Computed values

orthorhombic Ho4C2As (Cmcm) was studied in r2SCAN, where its ⟨σ_abs⟩/V over the 400–700 nm band for a small sphere in H₂O equals 11.8 μm² per μm³.